First-principles data

rhombohedral francium yttrium selenide (FrYSe₂) (R3̄m, No. 166) by PBEsol => formation energy -1.71 eV per atom
hexagonal sodium beryllium antimonide (NaBeSb) (P6̄m2, No. 187) by r²SCAN => formation energy -0.27 eV per atom
tetragonal Sr-Ag-Ga compound SrAgGa₃ (I4mm, No. 107) by MACE-MPA-0 (machine-learned potential) => formation energy -0.40 eV per atom
tetragonal Mo₂GeSi₃ (P4/nmm, No. 129) by PBEsol => formation energy -0.50 eV per atom